First-principles data

[r²SCAN] VPd₃Cu₂ in P4/mmm, No. 123: mean atomic volume = 13.5 Å³ per atom
[r2SCAN+SOC] ordered ZrTaSi₀.₅Ge₀.₅ in Imma, No. 74, biaxially strained by -1% in the (001) plane: mean atomic volume = 18.1 Å³ per atom